1. monoclinic HfO2, N substituting for O adjacent to N substituting for O, charge +3, spin 1/2, on the O site with 3 Hf at a mean 2.08 Å and the O site with 3 Hf at a mean 2.08 Å, about C1 symmetry, nucleus: Hf with 6 O at 2.03 to 2.23 Å and 1 N at 2.46 Å, 2.46 Å from the atom with the most spin: DD-PBE0 on HSE06 geometries (remark: the isotropic part lacks core polarization) isotropic component of the ¹⁷⁷Hf hyperfine tensor 20.6 MHz, b(¹⁷⁷Hf) in A∥ = a + 2b 3.10 MHz